Simulation summary

Ca4Cu4As2BiSb in Imm2; r²SCAN; calculated density: 5.626 g/cm3; average nearest-neighbor distance ⟨dNN⟩: 2.714 Å; unit-cell edge length a: 4.338 Å; lattice parameter b: 16.21 Å; lattice parameter c: 7.515 Å; average bond length from Sb to its 3 closest atoms: 2.468 Å